Formula; Space group; Case; Theory; Remark; Result
monoclinic zirconium oxide; P2_1/c; La_Zr–F_i pair, charge -2, atom: O with 3 Zr at 2.01 to 2.89 Å, 1 La at 2.37 Å, 1 F at 2.40 Å and 1 O at 2.41 Å, 2.4 Å from the defect; r2SCAN; -; "ground-state Bader charge of O -1.28 e; change in O Bader charge relative to the perfect crystal 0.02 e"
a-HfO2 with OH coverage of 6.7 nm⁻²; -; "surface O atom (bonded to 2 Hf, and to Al of the adsorbate; 1.4 Å below the adsorbate-free surface's top heavy atom) beside the adsorbed product of the step O-AlMe2* + H2O → O-AlMe(OH)* + CH4 (earlier: AlMe3 monomer binds at O-H and loses Me as CH4), coverage 0.84 × 10¹⁴ cm⁻²"; r2SCAN on r2SCAN+rVV10 geometries; "one small patch, and a learned potential made the glass; the product may have lower forms"; "ground-state Bader charge of O -1.45 e; Bader charge on core-ionised O, counting the hole's positive charge -0.84 e"